Simulation summary

compound & case & method & remark & result \\
\hline
CuCl (110) & reaction Cu* + Cl* + CH4(g) → Cu vacancy + Cu(CH3)(g) + HCl(g) at a top Cu atom (originally bonded to 3 Cl), 1.60 nm² supercell & HSE06-D3(BJ)//r2SCAN+rVV10 & r2SCAN+rVV10 missed its lab check on which materials etch; the whole slab distorted, so it may not be the real surface & ΔE_overall per atom removed 4.44 eV \\
pristine cobalt (0001) substrate & surface Co atom (bonded to 9 Co, and to O of the adsorbate; 0.1 Å above the adsorbate-free surface's top heavy atom; one of 2 alike) beside intact adsorbed tBuCOOH, areal coverage of 1.19 per square nanometer & PBEsol ΔSCF on r2SCAN+rVV10 geometries & its lab check passed, but had no case like this; about the mean of a spin-split line & Co 2p3/2 CLS relative to the substrate component -0.24 eV \\